Computed values

crystal; symmetry; method; energy of formation [eV per atom]
CdGaSbS; R3m; r2SCAN; -0.50